First-principles data

compound, case, theory, remark, result
O vacancy near the amorphous SiO2/β-Ga2O3(-201) interface, "5.1 Å into the amorphous SiO2 from interface 1, total charge +1, reaction: Si-H-Si → Si-Si + H on a nearby anion", HISS, one path at one site in one model; not checked against measurements, forward barrier 2.67 eV
regular Si-O bond near the interface of nitrided SiO2 on Si(001), "0.9 Å into the amorphous SiO2 from interface 1, total charge 0, reaction: among the atoms of Si-O + H2O, a step that breaks O-H and forms Si-O and O-H", RPBE, one path at one site in one model; a more direct path may be much lower; a higher saddle may be missing; the reactants have a lower arrangement; not checked against measurements, forward barrier 2.09 eV
HfO2/SiO2 stack on Si(110), "Si dangling bond (backed by three Si, a centre of the Pb family) near the interface, 0.8 Å into the Si from interface 4, the lower (110) face of Si against SiO2, total charge 0, reaction: Si• + H2 → Si-H + H", LC-ωPBE, "one path at one site in one model; the released atom ends up bonded, not free; the same calculation in HSE06 missed its lab check", forward barrier 0.93 eV; reverse barrier 1.03 eV; reaction energy (final less initial state) -0.10 eV
a Ge dangling bond (backed by three O) near the interface of GeO2 on Ge(110), "2.0 Å into the amorphous GeO2 from interface 2, total charge 0, reaction: Ge• + H2 → Ge-H + H", HISS, one path at one site in one model; not checked against measurements, forward barrier 1.03 eV; reverse barrier 0.09 eV; reaction energy (final less initial state) 0.94 eV
"threefold-coordinated As with a dangling bond (bonded to one Al, one Ga and one In) near the interface of Al2O3 on As-terminated (001) In0.5Ga0.5As", "1.0 Å into the In0.5Ga0.5As from interface 2, the lower As-terminated (001) face of In0.5Ga0.5As against Al2O3, total charge 0, reaction: As-H + NH3 → As-NH2 + H2", RPBE, one path at one site in one model; not checked against measurements, forward barrier 2.06 eV; reverse barrier 1.04 eV; reaction energy (final less initial state) 1.02 eV
an O vacancy near the interface of orthorhombic Hf0.5Zr0.5O2(100) on amorphous SiO2, "3.0 Å into the orthorhombic Hf0.5Zr0.5O2 from interface 1, total charge +2, reaction: H in the O vacancy + H on a nearby anion → the vacancy + H2", HISS, one path at one site in one model; the reactants have a lower arrangement; not checked against measurements, forward barrier 0.63 eV; reaction energy (final less initial state) 0.20 eV
"near-interface O dangling bond backed by a single Si, SiO2 on Si0.75Ge0.25(110) strained to Si", "5.7 Å into the amorphous SiO2 from interface 1, total charge 0, reaction: O-H → bare O + H on a nearby anion", HSE06, one path at one site in one model; not checked against measurements, forward barrier 2.56 eV; reverse barrier 0.11 eV; reaction energy (final less initial state) 2.45 eV
O vacancy near the interface of monoclinic-phase HfO2(001) on an amorphous SiO2 layer, "2.2 Å into the amorphous SiO2 from interface 1, total charge 0, reaction: among the atoms of Si-Si + NH3, a step that breaks Si-Si and N-H and forms Hf-O, Hf-N, Hf-O, Si-O and Si-H", HISS, one path at one site in one model; a more direct path may be much lower; not checked against measurements, forward barrier 0.97 eV; reverse barrier 3.55 eV